First-principles data

1. am-InGaZnO4, O atom (neighbours Ga at 1.85 Å (which has 4 O), Zn at 1.87 Å (3 O), In at 2.27 Å (6 O), In at 2.39 Å (6 O); 3.02 Å from the defect) at an O vacancy (charge 0; the missing O was bonded to 2 Ga and 1 Zn; nearest metals Ga at 1.6 Å, Ga at 1.6 Å, Zn at 2.0 Å, Zn at 3.8 Å and In at 3.8 Å): DFT-r2SCAN (remark: such values missed their lab check; a learned potential made the glass) quadrupole coupling C_Q of ¹⁷O 3.19 MHz, field-gradient asymmetry η 0.33